Calculated properties

## PtF4 [Fdd2]
r²SCAN results
axial strain ε_a (%) at a volume strain of 1%: 0.18
relative change in lattice constant b (%) for a volume expansion of 1%: 0.00
percentage lattice strain Δc/c at 1% volume dilatation: 0.82

## BaCu2SnS4 [P3121]
r²SCAN results
axial strain ε_a (%) at a volume strain of 1%: 0.34
percentage lattice strain Δc/c at 1% volume dilatation: 0.31

## Mn3GeC [I4/mcm, #140]
r²SCAN results
axial strain ε_a (%) at a volume strain of 1%: 0.31
percentage lattice strain Δc/c at 1% volume dilatation: 0.38

## InV3O9 [C2/c]
r²SCAN results
axial strain ε_a (%) at a volume strain of 1%: 0.44
relative change in lattice constant b (%) for a volume expansion of 1%: 0.13
percentage lattice strain Δc/c at 1% volume dilatation: 0.47

## IrGe [Pnma]
r²SCAN results
axial strain ε_a (%) at a volume strain of 1%: 0.12
relative change in lattice constant b (%) for a volume expansion of 1%: 0.61
percentage lattice strain Δc/c at 1% volume dilatation: 0.27

## hexagonal BaAl2O4 [P63]
r²SCAN results
axial strain ε_a (%) at a volume strain of 1%: 0.32
percentage lattice strain Δc/c at 1% volume dilatation: 0.35

## BiCrO4F [C2/m]
r²SCAN results
axial strain ε_a (%) at a volume strain of 1%: 0.56
relative change in lattice constant b (%) for a volume expansion of 1%: 0.19
percentage lattice strain Δc/c at 1% volume dilatation: 0.33

## Pt3Ta [Pmmn, #59]
r²SCAN results
axial strain ε_a (%) at a volume strain of 1%: 0.33
relative change in lattice constant b (%) for a volume expansion of 1%: 0.34
percentage lattice strain Δc/c at 1% volume dilatation: 0.33

## Hf3SiO8 [I-42m, #121]
r²SCAN results
axial strain ε_a (%) at a volume strain of 1%: 0.28
percentage lattice strain Δc/c at 1% volume dilatation: 0.44

## TiMg3BaN4 [Cm, #8]
r²SCAN results
axial strain ε_a (%) at a volume strain of 1%: 0.38
relative change in lattice constant b (%) for a volume expansion of 1%: 0.23
percentage lattice strain Δc/c at 1% volume dilatation: 0.36

## AuY [Cmcm, #63]
r²SCAN results
axial strain ε_a (%) at a volume strain of 1%: 0.50
relative change in lattice constant b (%) for a volume expansion of 1%: 0.23
percentage lattice strain Δc/c at 1% volume dilatation: 0.27

## CuTiGe [Pnma, #62]
r²SCAN results
axial strain ε_a (%) at a volume strain of 1%: 0.40
relative change in lattice constant b (%) for a volume expansion of 1%: 0.26
percentage lattice strain Δc/c at 1% volume dilatation: 0.34

## Ga2Te5 [I4/m, #87]
r²SCAN+rVV10 results
axial strain ε_a (%) at a volume strain of 1%: 0.40
percentage lattice strain Δc/c at 1% volume dilatation: 0.20

## Sn3Zr5Se [P63/mcm, #193]
r²SCAN results
axial strain ε_a (%) at a volume strain of 1%: 0.30
percentage lattice strain Δc/c at 1% volume dilatation: 0.41

## orthorhombic SiP2 [Pbam, #55]
r²SCAN+rVV10 results
axial strain ε_a (%) at a volume strain of 1%: 0.50
relative change in lattice constant b (%) for a volume expansion of 1%: 0.46
percentage lattice strain Δc/c at 1% volume dilatation: 0.04

## Ti4AlN3 MAX phase
r²SCAN results
axial strain ε_a (%) at a volume strain of 1%: 0.32
percentage lattice strain Δc/c at 1% volume dilatation: 0.36

## Cs2SnF6 [P-3m1]
r²SCAN results
axial strain ε_a (%) at a volume strain of 1%: 0.24
percentage lattice strain Δc/c at 1% volume dilatation: 0.51

## WC-type WN
r²SCAN results
axial strain ε_a (%) at a volume strain of 1%: 0.38
percentage lattice strain Δc/c at 1% volume dilatation: 0.25

## AlGaAg2O4 [P-3m1, #164]
r²SCAN results
axial strain ε_a (%) at a volume strain of 1%: 0.39
percentage lattice strain Δc/c at 1% volume dilatation: 0.22

## Mo2N [I41/amd, #141]
r²SCAN results
axial strain ε_a (%) at a volume strain of 1%: 0.29
percentage lattice strain Δc/c at 1% volume dilatation: 0.43

## SnCoMn2 [Imm2, #44]
r²SCAN results
axial strain ε_a (%) at a volume strain of 1%: 0.42
relative change in lattice constant b (%) for a volume expansion of 1%: 0.26
percentage lattice strain Δc/c at 1% volume dilatation: 0.32

## ZrP2S6 [P42/m, #84]
r²SCAN results
axial strain ε_a (%) at a volume strain of 1%: 0.45
percentage lattice strain Δc/c at 1% volume dilatation: 0.10

## CuY3GeS7 [P63, #173]
r²SCAN results
axial strain ε_a (%) at a volume strain of 1%: 0.14
percentage lattice strain Δc/c at 1% volume dilatation: 0.72

## TiZr2O6 [P42/mnm, #136]
r²SCAN results
axial strain ε_a (%) at a volume strain of 1%: 0.40
percentage lattice strain Δc/c at 1% volume dilatation: 0.19

## Li4O3H3Cl [P21/m, #11]
r²SCAN results
axial strain ε_a (%) at a volume strain of 1%: 0.23
relative change in lattice constant b (%) for a volume expansion of 1%: 0.35
percentage lattice strain Δc/c at 1% volume dilatation: 0.45

## K2NiF4-type Ca2SiO4 [I4/mmm]
r²SCAN results
axial strain ε_a (%) at a volume strain of 1%: 0.36
percentage lattice strain Δc/c at 1% volume dilatation: 0.28

## Fe2Cu2Sr3O5S2 [I4/mmm, #139]
r²SCAN results
axial strain ε_a (%) at a volume strain of 1%: 0.22
percentage lattice strain Δc/c at 1% volume dilatation: 0.56

## Co3Sb4O6F6 [R3, #146]
r²SCAN+U results
axial strain ε_a (%) at a volume strain of 1%: 0.37
percentage lattice strain Δc/c at 1% volume dilatation: 0.26

## CaCu2O3 [Pmmn]
r²SCAN results
axial strain ε_a (%) at a volume strain of 1%: 0.14
relative change in lattice constant b (%) for a volume expansion of 1%: 0.11
percentage lattice strain Δc/c at 1% volume dilatation: 0.74

## MAB phase AlMn2B2
r²SCAN results
axial strain ε_a (%) at a volume strain of 1%: 0.21
relative change in lattice constant b (%) for a volume expansion of 1%: 0.24
percentage lattice strain Δc/c at 1% volume dilatation: 0.55

## Pt2Si [I4/mmm]
r²SCAN results
axial strain ε_a (%) at a volume strain of 1%: 0.27
percentage lattice strain Δc/c at 1% volume dilatation: 0.47

## GaCuS2 [Pmn21, #31]
r²SCAN results
axial strain ε_a (%) at a volume strain of 1%: 0.34
relative change in lattice constant b (%) for a volume expansion of 1%: 0.33
percentage lattice strain Δc/c at 1% volume dilatation: 0.33